Computed values

Within HSE06+SOC, GaP/AlAs₀.₆₂₅P₀.₃₇₅, coherently strained to (001)-oriented AlAs₀.₄₃₇₅P₀.₅₆₂₅ is found to have a conduction band discontinuity ΔE_c (positive if higher in AlAs₀.₆₂₅P₀.₃₇₅) of -0.225 eV, a valence band discontinuity ΔE_v (positive if higher in GaP) of 0.311 eV, a theoretical bandgap of GaP of 1.88 eV and a theoretical bandgap of AlAs₀.₆₂₅P₀.₃₇₅ of 1.97 eV.

Within r²SCAN+rVV10, a PdSi (011)/PtSi (011) stack is found to have an interface separation energy of 2.94 J m⁻², a shortest distance across the interface of 2.44 Å and a Φ(PdSi) − Φ(PtSi) of -0.152 eV.